compound; space group; case; functional; remark; result
glassy GeO₂; -; reaction Ge-O + NH3 → Ge-NH2 + H-O of one molecule with one Ge-O bond, breaking one 1.77 Å bond, chosen for its low saddle-point energy, between an attacked Ge with 4 O ligands and a leaving O linking 2 Ge at an angle of 114°; transition-state theory on r2SCAN+rVV10; "not checked against measurements; a learned potential made the glass; no tunnelling or back reaction"; "log10(A/s⁻¹) at 25 °C (ZPE term included in A) 14.0; log10(k/s⁻¹) at 400 °C, with the molecule already next to the bond 8.8; log₁₀ of the pseudo-first-order rate constant per bond in s⁻¹, in equilibrium with gas at 1 bar and 400 °C 4.9; log10(A/s⁻¹) at 400 °C (ZPE term included in A) 13.4; log10(k/s⁻¹) at 900 °C, with the molecule already next to the bond 10.6; log₁₀ of the pseudo-first-order rate constant per bond in s⁻¹, in equilibrium with gas at 1 bar and 900 °C 4.8"
amorphous In-Ga-Zn oxide (In:Ga:Zn = 2:2:1); -; "O atom (of a hydroxyl; neighbours Ga at 1.97 Å (which has 5 O), Ga at 1.99 Å (5 O), Zn at 2.37 Å (5 O); H at 0.990 Å; 0.99 Å from the defect) at interstitial H (charge +1; as a hydroxyl; nearest metals Ga at 2.3 Å, Ga at 2.5 Å, Ga at 2.5 Å, In at 2.6 Å and Zn at 3.0 Å), 1 eV broadening, energy scale calibrated to ZnO's measured peak"; r2SCAN with a full core hole; "such values missed their lab check; a learned potential made the glass"; "E_onset (O K-edge, σ = 0.25 Mb) 534.23 eV; intensity-weighted mean energy of the O K-edge absorption (528–548 eV) 539.88 eV; oxygen K-edge absorption peak energy (1st of 3 peaks) 536.6 eV; O K-edge XAS peak position (peak 2 of 3) 538.1 eV; O K-edge photoabsorption peak location (no. 3 of 3) 546.5 eV"
reaction Ir(cod)Cp(g) + 69/2 O3(g) → Ir(s) + 13 CO2(g) + 69/2 O2(g) + 17/2 H2O(g); -; cod: 1,5-cyclooctadiene; r2SCAN+rVV10//rev-vdW-DF2; this method missed its lab check, putting depositions too far uphill; "E_elec(products) − E_elec(reactants) -133.80 eV; thermodynamic driving force as ΔG of reaction at 200 °C, each gas at 1 bar -147.64 eV; thermodynamic driving force as ΔG of reaction at 300 °C, each gas at 1 bar -150.65 eV; thermodynamic driving force as ΔG of reaction at 400 °C, each gas at 1 bar -153.59 eV"
SiO₂(101) (α-cristobalite, 4.9 single silanols/nm²); -; "reaction Zn-O-H* + ZnEt2 → Zn-O-ZnEt* + C2H6 (next cycle's ligand exchange; following O-H* + ZnMe2 → O-ZnMe* + CH4 and then O-ZnMe* + H2O → O-Zn(OH)* + CH4; the grafted Zn is bonded to one O and one OH of the surface), lateral cell size 1.63 nm²"; HSE06-D3(BJ)//r2SCAN+rVV10; "not checked against measurements; the reference surface relaxed to a lower form"; "reactant adsorption energy (negative if bound) -0.70 eV; overall reaction energy ΔE (isolated reactants → isolated products) -1.07 eV; relative energy of the adsorbed product state before desorption (separated reactants = 0) -1.09 eV; desorption energy of the gas-phase product 0.02 eV"
4H-SiC; P63mc; S on C's site next to a vacancy of C, on the hexagonal site of C and the quasi-cubic site of C, net spin 0 μB at charge +2 and 1 μB at charge +1; DD-r2SCAN + one-dimensional multiphonon theory with HSE06 coupling; such values missed their lab check badly, and real capture can be far faster; σp(T = 300 K) for direct multiphonon capture of a hole at a defect of charge +1 9.8e-21 cm²
reaction MoH2(EtCp)2* → MoH2(cyclo[C(CHCH3)CHCHCHCH])(EtCp)* + H* on Mo(110) precovered with 9.1 O per nm²; -; lateral cell area: 1.75 nm²; rev-vdW-DF2; "this method missed its lab check on clean surfaces' barriers; an adsorbate's ring lies on the surface, and has nearly left its metal"; forward activation barrier from the adsorbed reactant 0.38 eV
the reaction SiCl4* → SiCl3* + Cl* on Rh(100); -; -; r2SCAN+rVV10//rev-vdW-DF2; not checked against measurements; ΔrE for separately adsorbed species -2.47 eV
H-covered Si₀.₅Ge₀.₅(100) surface (2×1, 1 H on each dimer atom); -; "etch step (*Ge)SiH3 + *Ge-H → *Ge + *Ge + SiH4(g) (SiH4 leaving, with a neighbour's H; once the site has reacted with 2 H2), at the Si atom initially coordinated to three H at 1.48, 1.48 and 1.49 Å and one Ge at 2.39 Å, breaking the 2.39 Å bond, 1.22 nm² supercell"; transition-state theory on HSE06-D3(BJ)//r2SCAN+rVV10; "r2SCAN+rVV10 missed its lab check on barriers; one random arrangement of the alloy"; "lg(k/s⁻¹) for surmounting the energy barrier at 25 °C -12.3; lg(k/s⁻¹) for surmounting the energy barrier at 250 °C -1.0; lg(k/s⁻¹) for surmounting the energy barrier at 600 °C 5.0"
cubic trinickel silicide; No. 221; vacancy-mediated K diffusion, on the Ni sublattice, in a pair with one Ni vacancy; r²SCAN; -; "net Bader charge of the K atom in the transition state 0.46 e; transition-state potassium magnetic moment 0 μB; transition-state relaxation volume 14.8 Å3; d_min(K-Ni) at the TS 2.47 Å; d_min(K-Si) at the TS 2.72 Å"
amorphous In-Ga-Zn-O (In:Ga:Zn = 4:1:1); -; O atom (neighbours Zn at 1.99 Å (which has 4 O), In at 2.14 Å (5 O), In at 2.23 Å (6 O), In at 2.34 Å (6 O)), defect-free quenched configuration #6; r2SCAN ΔSCF; "not checked against measurements; a learned potential made the glass"; O 1s XPS binding energy shift vs. the mean over O atoms in the defect-free film 0.03 eV
antipolar orthorhombic (Pbca) ZrO2 with N on 1.56% of the anion sites and Cl on 1.56% of the anion sites; -; relaxed lattice, Zr₃₂O₆₂NCl simulation cell; HSE06 on r2SCAN+rVV10 geometries; not checked against measurements; calculated electronic band gap (counting any defect levels) 4.97 eV
a-HfO₂ (6.7 OH/nm²); -; "reaction O-Zr(C5H5)(NMe2)2* + H2O → O-Zr(C5H5)(NMe2)(OH)* + HNMe2 (co-reactant's ligand exchange; following O-H* + ZrCp(NMe2)3 → O-Zr(C5H5)(NMe2)2* + HNMe2; the grafted Zr is bonded to one O and one OH of the surface), lateral cell size 1.19 nm²"; HSE06-D3(BJ)//r2SCAN+rVV10; "not checked against measurements; one patch of a glass that a learned potential made"; "reactant adsorption energy (negative if bound) -0.80 eV; overall reaction energy ΔE (isolated reactants → isolated products) -0.40 eV; reaction energy at the best site found, after byproduct desorption and relative to the separated reactants -0.82 eV; relative energy of the adsorbed product state before desorption (separated reactants = 0) -0.45 eV; desorption energy of the gas-phase product 0.06 eV"
hexagonal ruthenium; No. 194; B-H interstitial pair, 96 atoms in the defect-free supercell; r²SCAN; not checked against measurements; E_bind for the most energetically favourable geometry found (positive if bound) 0.021 eV
a Si dangling bond (backed by two Si and one O) near the interface of HfO2/SiO2 on Si(001) (model 2); -; 0.5 Å into the Si from interface 1, the upper (001) face of Si against SiO2, total charge 0, reaction: Si• + HCl → Si-Cl + H; LC-ωPBE + transition-state theory with a kT/h prefactor; "one path at one site in one model; not checked against measurements"; "log10(kf/s⁻¹) with zero-point energy correction at 125 °C 4.7; log10(kf/s⁻¹) with zero-point energy correction at 400 °C 8.3; log10 of the reverse-reaction rate per second with zero-point vibrational energy correction, 125 °C 2.6; log10 of the reverse-reaction rate per second with zero-point vibrational energy correction, 400 °C 7.0"
amorphous InGaZnO₄ with a surface OH density of 6.9 nm⁻²; -; "band of the skeletal bend at C bonded to three C and N (mixed with the skeletal bend at SiH2 bonded to N and O; the 3rd highest in wavenumber of 3 such; one mode per cell) at the reacting site before the step O-H* + O-SiH2(NHtBu)* → (O)2SiH2* + tBuNH2 (earlier: SiH2(NHtBu)2 binds at O-H and loses NHtBu as tBuNH2), A_cell = 1.2 nm²"; r2SCAN+rVV10; "such values missed their lab check in r2SCAN+rVV10; one small patch, and a learned potential made the glass"; "harmonic wavenumber 338 cm^-1; ν̃_harm with H replaced by ²H 291 cm^-1"
bare Au(111); -; ordered monolayer of the thiol C6H5F9S (R-SH → RS* + ½ H2, R = 1H,1H,2H,2H-perfluorohexyl), 3.43 molecules per nm², 1 per cell; r2SCAN+rVV10 on rev-vdW-DF2 geometries; "not checked against measurements; without the metal adatoms that real thiolates bind; without the herringbone reconstruction"; SAM formation energy per molecule vs the unfunctionalized surface and gas-phase precursor (negative if exothermic) -1.20 eV